DFT results

Q: What does GFN1-xTB (tight binding) give for W3ZrSe8 in Pmm2 (+0.5% uniaxial strain along [001])?
A: The density of states within about 0.4 eV of the Fermi level is 0.314 states/eV per atom, the energy relative to the unstrained cell is 0.172 meV/atom and the uniaxial stress, positive in tension is 0.593 GPa.

Q: What does PBE give for Mn3Ni6InGa2 in P-3m1 (-1.2% biaxial strain in the (0001) plane)?
A: The density of states within about 0.4 eV of the Fermi level is 0.677 states/eV per atom, the spin polarisation near the Fermi level is -27.42 %, the largest spin moment on one atom is 3.316 μB, the energy relative to the unstrained cell is 3.452 meV/atom and the mean in-plane stress, positive in tension is -3.594 GPa.

Q: What does r2SCAN+rVV10 give for La2MgIn9 in P-3m1 (+3% biaxial strain in the (0001) plane, other dimensions held)?
A: The density of states within about 0.4 eV of the Fermi level is 0.510 states/eV per atom.

Q: What does LDA give for IrMn in P4/mmm (+2.4% biaxial strain in the (001) plane)?
A: The density of states within about 0.4 eV of the Fermi level is 1.005 states/eV per atom, the largest spin moment on one atom is 1.723 μB, the energy relative to the unstrained cell is 21.13 meV/atom and the mean in-plane stress, positive in tension is 11.04 GPa.

Task: estimate the r²SCAN result for Pb3Si3C4Ge2 in P3m1 (P = 20 GPa).
Answer: density of states within about 0.4 eV of the Fermi level 0.154 states/eV per atom

Task: estimate the PBE result for Al7PtTi4 in Pmmm.
Answer: density of states within about 0.4 eV of the Fermi level 0.572 states/eV per atom

Q: What does r²SCAN give for Cu7GeO8 in Cm?
A: The density of states within about 0.4 eV of the Fermi level is 0.525 states/eV per atom.

Task: estimate the PBE result for WNbCN in Pmn21.
Answer: density of states within about 0.4 eV of the Fermi level 0.136 states/eV per atom

Q: What does rev-vdW-DF2 give for SnZn2Sb2Te6 in R3m?
A: The density of states within about 0.4 eV of the Fermi level is 0.149 states/eV per atom.

Q: What does WC give for NiPdGeSi in Pm?
A: The density of states within about 0.4 eV of the Fermi level is 0.289 states/eV per atom.

Task: estimate the PBE+D3(BJ) result for WTi3S3Se5 in Pm (+1.5% biaxial strain in the (001) plane).
Answer: density of states within about 0.4 eV of the Fermi level 0.538 states/eV per atom, energy relative to the unstrained cell 4.444 meV/atom and mean in-plane stress, positive in tension 2.646 GPa

Task: estimate the r²SCAN result for NbTaCN in P-6.
Answer: density of states within about 0.4 eV of the Fermi level 0.331 states/eV per atom

Task: estimate the LAK result for platinum diantimonide in P-3m1.
Answer: density of states within about 0.4 eV of the Fermi level 0.475 states/eV per atom

Task: estimate the r2SCAN+rVV10 result for copper(II) oxide in P4/nmm.
Answer: density of states within about 0.4 eV of the Fermi level 0.464 states/eV per atom

Q: What does PBEsol give for Mo7NbN8 in P3m1 ([0001] axis strained by -3%, remaining dimensions unchanged)?
A: The density of states within about 0.4 eV of the Fermi level is 0.409 states/eV per atom, the energy relative to the unstrained cell is 23.35 meV/atom and the uniaxial stress, positive in tension is -25.82 GPa.

Q: What does PBEsol give for VTi3Si8 in C222 (+1% (001) biaxial strain)?
A: The density of states within about 0.4 eV of the Fermi level is 0.340 states/eV per atom, the energy relative to the unstrained cell is 3.416 meV/atom and the mean in-plane stress, positive in tension is 3.971 GPa.

Task: estimate the PBEsol result for Ni3CoSi8 in C2/m (uniaxial [010] strain of +0.5%).
Answer: density of states within about 0.4 eV of the Fermi level 0.193 states/eV per atom, energy relative to the unstrained cell 0.142 meV/atom and uniaxial stress, positive in tension 0.874 GPa

Q: What does rVV10 give for Al2NCl in P3m1 (P = 8 GPa) (remark: doubtful)?
A: The density of states within about 0.4 eV of the Fermi level is 0.164 states/eV per atom.

Q: What does r²SCAN give for TiVCN in Cm?
A: The density of states within about 0.4 eV of the Fermi level is 0.423 states/eV per atom.

Q: What does optB88-vdW give for Cu2SbBr in P3m1?
A: The density of states within about 0.4 eV of the Fermi level is 0.419 states/eV per atom.

Task: estimate the PBE+rVV10L result for Al6Zr3Hf3C10 in P-3m1.
Answer: density of states within about 0.4 eV of the Fermi level 0.090 states/eV per atom

Q: What does WC give for VTiCrN3 in P-3m1?
A: The density of states within about 0.4 eV of the Fermi level is 0.586 states/eV per atom, the spin polarisation near the Fermi level is -3.04 % and the largest spin moment on one atom is 2.248 μB.

Task: estimate the PBE result for Fe2GaO4 in Imma (remark: doubtful).
Answer: density of states within about 0.4 eV of the Fermi level 0.523 states/eV per atom and spin polarisation near the Fermi level 2.63 %

Q: What does PBEsol give for ZnNi2O4 in Imma?
A: The density of states within about 0.4 eV of the Fermi level is 0.566 states/eV per atom, the spin polarisation near the Fermi level is 16.26 % and the largest spin moment on one atom is 0.977 μB.